Simulation summary

| Formula | Space group | Theory | DOS within ~0.4 eV of E_F [states/eV per atom] |
|---|---|---|---|
| Pb2W2S5Se3 | P3m1, trigonal | MGGAC | 0.377 |